First-principles data

compound & space group & theory & result \\
\hline
TiCrPd6 & P4/mmm & r²SCAN & average partial charge on titanium by Bader partitioning 1.60 e; average partial charge on chromium by Bader partitioning 0.98 e; average partial charge on palladium by Bader partitioning -0.43 e \\
monoclinic BiLaO2Se & P2_1/m & HSE06 & computed smallest direct gap 3.37 eV; computed band gap in the presence of spin-orbit coupling 2.69 eV; computed min. direct gap (incl. SOC) 2.82 eV \\
cubic Mg-Ru compound Mg3Ru2 & P4_132 & r²SCAN & mean atoms-in-molecules (AIM) basin volume for Mg 6.6 Å3; mean atoms-in-molecules (AIM) basin volume for Ru 31.4 Å3 \\
tetragonal Hf-Zr-Ag compound HfZrAg4 & P4/mmm & r²SCAN & reflectance (λ = 450 nm) 50 %; reflectance (λ = 550 nm) 54 %; reflectance (λ = 633 nm) 55 %; reflectance (λ = 650 nm) 55 % \\
NiPt2 & Pnma & r2SCAN + spin-orbit coupling & MCA constant 1.47 MJ/m³; MCA energy 0.39 meV per magnetic atom; μ₀H_K 8.2 T; hardness parameter κ 3.01; upper limit of the energy product 40 kJ/m³; net spin magnetization 0.45 T \\
Mg5ZnIn8 & I-4 & r²SCAN & Zn 3d orbital occupancy per atom 10; mean energy of the filled zinc 3d states measured from the Fermi level -7.68 eV; In 5s orbital occupancy per atom 1.4; mean energy of the filled indium 5s states measured from the Fermi level -5.24 eV; In 5p orbital occupancy per atom 2.5; mean energy of the filled indium 5p states measured from the Fermi level -2.93 eV \\
RbLuFeS3 & P21/m & r2SCAN+rVV10 shifted to the HSE06 gap & n(0) 2.31; electronic dielectric constant 5.35; refractive index n (λ = 589 nm) 1.65; birefringence in the long-wavelength limit 0.564; refractive-index anisotropy at 589 nm 2.602; absorption threshold for vertical transitions at α = 1 μm⁻¹ 1.91 eV \\
tetragonal Zr-Rh-Zn compound ZrRh2Zn & P4/mmm & r²SCAN & color coordinate L* 79; CIE a* 2; yellowness (b*) -3; CIELAB chroma 3 \\